Calculations on the band of the bend of OH bonded to Si (mixed with the Si-O stretch of OH bonded to Si; umbrella of SiH3 bonded to O; the 2nd highest in wavenumber of 3 such; one mode per cell) at the reacting site after the step O-H* + SiH3(NiPr2) → O-SiH3* + HNiPr2 on amorphous SiO2 with 4.1 OH per nm² (1.5 nm² cell) with r2SCAN+rVV10 (remark: not checked against measurements; one small patch, and a learned potential made the glass; the product may have lower forms) yield an out-of-plane IR intensity per cell of 160 km/mol.

Calculations on the band of the Ge-Si stretch of SiH2 bonded to C and Ge (one mode per cell) at the reacting site after the step SiH3CH3(g) → SiH2CH3* + H* (at the two atoms of one dimer (bare Ge and bare Ge)) on (2×1) Si(001) with H termination everywhere else (slab model with a cell area of 2.4 nm²) with DFT-PBEsol (remark: not checked against measurements; the product may have lower forms; rough, from few k-points) yield an absolute IR intensity A per cell (E ∥ surface, both directions summed) of 0.7 km/mol.